{"formula": "orthorhombic intermetallic AgRh3NiPt4", "sg": "Fmm2, no. 42", "xc": "PET-OMat-S (machine-learned potential)", "incompressibility [GPa]": 207}
{"formula": "MgHf2C", "sg": "R-3m", "xc": "GGA-PBEsol", "incompressibility [GPa]": 101}
{"formula": "Mn3Si4", "sg": "I4/mmm", "xc": "MACE-MPA-0 (machine-learned potential)", "incompressibility [GPa]": 156}
{"formula": "monoclinic Ba3SrCd4Sb4Br4", "sg": "Pm, no. 6", "xc": "PET-MAD-S 1.6 (machine-learned potential)", "incompressibility [GPa]": 27}
{"formula": "monoclinic intermetallic V6Pd3NiAg2", "sg": "C2/m, no. 12", "xc": "GGA-PBEsol", "incompressibility [GPa]": 198}
{"formula": "rhombohedral intermetallic Ba6IrPtAu2", "sg": "R3, no. 146", "xc": "GGA-PBEsol", "incompressibility [GPa]": 28}
{"formula": "tetragonal intermetallic FeCoPd4", "sg": "P4/mmm, no. 123", "xc": "EAM (force field)", "incompressibility [GPa]": 191}
{"formula": "GdYSc2O6", "sg": "Pmn21", "xc": "r²SCAN", "incompressibility [GPa]": 178}
{"formula": "orthorhombic intermetallic CaLa2Ni2", "sg": "Cmmm, no. 65", "xc": "GGA-PBEsol", "incompressibility [GPa]": 42}
{"formula": "trigonal BaFeTeO6", "sg": "P312, no. 149", "xc": "MACE-MPA-0 (machine-learned potential)", "incompressibility [GPa]": 65}
{"formula": "monoclinic LiCdInSe3 (lithium cadmium indium selenide)", "sg": "Cm, no. 8", "xc": "MACE-MPA-0 (machine-learned potential)", "incompressibility [GPa]": 32}
{"formula": "monoclinic intermetallic PdFe5Pt", "sg": "Cm, no. 8", "xc": "EAM (force field)", "incompressibility [GPa]": 207}